Computed values

According to PBEsol, Si: silicon with 3 Au added and 1 Si removed, in charge state −1, structure e5d485 has an energy change from the start of -0.17 eV.
According to r2SCAN meta-GGA, HfO2: polar orthorhombic HfO2 with 1 N and 3 H added, and 1 O removed, in charge state −1, structure 1bbda4 has an energy change from the start of -0.45 eV.
At the PBEsol level, MoSe2: monolayer MoSe2 with 1 C, 1 O and 1 H added, and 1 Se removed, structure 984b84 shows an energy change from the start of 0.68 eV.
At the PBEsol level, GaN: the GaN(10−10) surface with 2 O and 1 H added, and 1 N removed, structure 67cbb0 shows an energy change from the start of 0.37 eV.
According to PBEsol, SiC: 4H-SiC with 3 O added and 1 C removed, in charge state +2, structure 026ef9 has an energy change from the start of -2.40 eV.
According to r2SCAN meta-GGA, Al2O3: α-Al2O3 with 1 Mg and 2 H added, and 1 Al removed, in charge state +1, structure 8a6fd6 has an energy change from the start of -0.53 eV.